Simulation summary

hydrogen-terminated Si(111) surface, reaction SiH4(g) + H* → SiH3* + H2(g) (exchange with a surface group; the molecule's Si atom gives one of its own H atoms to the leaving group, and takes the surface's) at a surface Si atom, in-plane supercell area 1.15 nm² by transition-state theory on rev-vdW-DF2//r2SCAN+rVV10 (remark: not checked against measurements) → log10 r (r in s⁻¹ per free site), from the gas phase at 1 Torr and 400 °C -9.9, log10 r (r in s⁻¹ per free site), from the gas phase at 1 Torr and 600 °C -6.2, log10 r (r in s⁻¹ per free site), from the gas phase at 1 Torr and 800 °C -3.8, log10 r (r in s⁻¹ per free site), from the gas phase at 1 Torr and 1000 °C -2.1
Si0.5Ge0.5(100)-(2×1), with one H on each dimer atom, reaction Si-H* + BCl3 → Si-BCl2* + HCl (ligand exchange on a hydrogen-ended surface), 1.22 nm² cell by transition-state theory on ωB97M-V//r2SCAN+rVV10 (remark: not checked against measurements; one random arrangement of the alloy) → log10 r (r in s⁻¹ per free site), from the gas phase at 1 Torr and 100 °C -17.1, log10 r (r in s⁻¹ per free site), from the gas phase at 1 Torr and 200 °C -13.1, log10 r (r in s⁻¹ per free site), from the gas phase at 1 Torr and 300 °C -10.4, log10 r (r in s⁻¹ per free site), from the gas phase at 1 Torr and 400 °C -8.5, log₁₀ of the first-order rate constant for reaction from the adsorbed state, in s⁻¹, at 100 °C -10.5, log₁₀ of the first-order rate constant for reaction from the adsorbed state, in s⁻¹, at 200 °C -5.7
a-SiO₂ with 4.1 OH/nm², reaction O-SiH2(NHtBu)* + H2O → O-SiH2(OH)* + tBuNH2 (co-reactant's ligand exchange; following O-H* + SiH2(NHtBu)2 → O-SiH2(NHtBu)* + tBuNH2; the grafted Si is bonded to one O of the surface), in-plane supercell area 1.45 nm² by transition-state theory on rev-vdW-DF2//r2SCAN+rVV10 (remark: r2SCAN+rVV10 missed its lab check on barriers; a higher saddle may lie on the way; one patch of a glass that a learned potential made) → log10 r (r in s⁻¹ per free site), from the gas phase at 1 Torr and 200 °C 4.8, log10 r (r in s⁻¹ per free site), from the gas phase at 1 Torr and 300 °C 4.5, log10 r (r in s⁻¹ per free site), from the gas phase at 1 Torr and 400 °C 4.3, log₁₀ of the first-order rate constant for reaction from the adsorbed state, in s⁻¹, at 100 °C 10.7, log₁₀ of the first-order rate constant for reaction from the adsorbed state, in s⁻¹, at 200 °C 11.2, log₁₀ of the first-order rate constant for reaction from the adsorbed state, in s⁻¹, at 300 °C 11.5
a-Si₃N₄ surface at coverages of 4.3 nm⁻² for NH₂ and 4.3 nm⁻² for NH, etch step (*N)2SiF2 + H2O(g) → (*N)SiF2(OH) + *NH (H2O breaking the Si-N back bond; once the site has reacted with 1 HF), Si center, neighbors before reaction F (1.59 Å), F (1.61 Å), N (1.73 Å) and N (1.75 Å), scission of the 1.73 Å bond, 1.16 nm² cell by transition-state theory on r2SCAN+rVV10 (remark: this method missed its lab check on barriers; its edge-sharing tetrahedra may be unusually reactive; one patch of a glass that a learned potential made; one site of one small amorphous model; the surface is metastable, as it has a lower form) → log₁₀ of the barrier-crossing rate (s⁻¹ per free site) from the gas phase at 25 °C and 1 Torr -17.3, log₁₀ of the barrier-crossing rate (s⁻¹ per free site) from the gas phase at 250 °C and 1 Torr -9.2, log₁₀ of the barrier-crossing rate (s⁻¹ per free site) from the gas phase at 600 °C and 1 Torr -4.7, base-10 logarithm of the first-order rate constant in s⁻¹ for reaction of the adsorbed reactant at 25 °C -14.6, base-10 logarithm of the first-order rate constant in s⁻¹ for reaction of the adsorbed reactant at 250 °C -3.3, base-10 logarithm of the first-order rate constant in s⁻¹ for reaction of the adsorbed reactant at 600 °C 2.7